* NaNSiO (space group R3m, No. 160): DFT (PBE) formation energy -0.58 eV/atom